Calculated properties

compound & case & method & remark & result \\
\hline
α-cristobalite SiO$_{2}$(101) slab bearing 4.9 single silanols (≡Si-OH) per square nanometer of surface & band of the O-H stretch of OH bonded to Hf (the 3rd highest in wavenumber of 3 such; one mode per cell) at the reacting site before the step Hf-O-H* + HfCl4 → Hf-O-HfCl3* + HCl (earlier: HfCl4 binds at O-H and loses Cl as HCl, then H2O replaces the grafted group's Cl with OH, releasing HCl (three times)), 1.6 nm² cell & DFT (PBEsol) & not checked against measurements; rough, from few k-points & in-plane IR intensity per cell (x + y) 51 km/mol \\
otherwise H-terminated Si(001)-2×1 & band of the twist of GeH2 bonded to two Si (mixed with the wag of GeH2 bonded to two Si; one mode per cell) at the reacting site before the step Cl* + H* → HCl(g) (with one atom from each of two neighbouring top atoms that aren't dimerised (SiH-Cl and GeH-H); each site atom also has an outer H), 2.4 nm² cell & r2SCAN+rVV10 & not checked against measurements; this method's intensities are noisy on Si and Ge, and weak ones by twofold or more & integrated IR absorption intensity per cell, polarised along the surface normal 0.0 km/mol \\